Computed values

crystal; method; remark; energy at the highest point of the path through the sheet, relative to an adatom on the pristine sheet [eV]
C/h-BN (one atom on a free-standing monolayer with a single B vacancy); r²SCAN+rVV10; r2SCAN+rVV10 missed the one such barrier measured; -12.16